First-principles data

r2SCAN run on La₁₆RhSi₁₁ (space group P-4), (110) face finished: specific surface energy = 1.01 J/m2
r2SCAN run on Ag7CuGa8Se8S8 (space group P1), (-111) surface finished: specific surface energy = 0.40 J/m2
r2SCAN run on Nb₃O₉Sc (space group P2₁/m), (10-1) face finished: specific surface energy = 0.53 J/m2
r2SCAN run on As₂Ba₂O₂Zn₃ (space group I4/mmm), (103) face finished: specific surface energy = 0.67 J/m2
r²SCAN+rVV10 run on lithium aluminum selenide (LiAlSe₂) (space group I-42d), (102) face finished: specific surface energy = 0.69 J/m2
r2SCAN run on AsGa₂Se (space group P4/mmm), (101) face finished: specific surface energy = 0.23 J/m2
r2SCAN run on BaF₆Mg₂ (space group P4/mmm), (112) face finished: specific surface energy = 0.61 J/m2
r²SCAN+rVV10 run on famatinite Cu₃S₄Sb (space group I-42m), (102) face finished: specific surface energy = 0.48 J/m2
r²SCAN+rVV10 run on La₃MgN (space group Pm-3m), (111) face finished: specific surface energy = 1.05 J/m2
RPBE run on B₂Pd₁₃ (space group P-1), (-212) face finished: specific surface energy = 1.23 J/m2
r²SCAN+rVV10 run on samarium(III) bromide (SmBr₃) (space group Cmcm), (001) face finished: specific surface energy = 0.24 J/m2
r2SCAN run on F₅Nb₂O (space group I4/mmm), (211) face finished: specific surface energy = 0.62 J/m2
PBEsol run on Ti6Si2B (space group P-62m), (11-20) surface finished: specific surface energy = 2.46 J/m2
r2SCAN run on MnMoZr (space group Cmcm), (001) face finished: specific surface energy = 2.71 J/m2
r²SCAN+rVV10 run on Ag₇AuPd₄ (space group P-1), (100) face finished: specific surface energy = 1.39 J/m2
r2SCAN run on Na2Cr2O7 (space group P-1), (101) surface, no spin finished: specific surface energy = 0.19 J/m2